Within PBEsol, quasi-harmonic to first order, B₂C₂Sc (space group Pbcn) is found to have an average linear thermal expansion coefficient at 300 K (PBEsol) of 4.6 ×10⁻⁶ K⁻¹, a DFT-PBEsol average linear TEC in the range 300–1000 K of 6.4 ×10⁻⁶ K⁻¹, a PBEsol Grüneisen parameter γ at 300 K of 1.06 and a PBEsol temperature derivative of pressure at constant volume at 300 K of 2.41 MPa/K.